Calculated properties

RPBE run on intermetallic NiAl [Pm-3m, #221], Re-for-Al substitution (remark: it's magnetic in only some functionals) finished: local magnetic moment of the Re defect atom along the cell's = 0.00 μB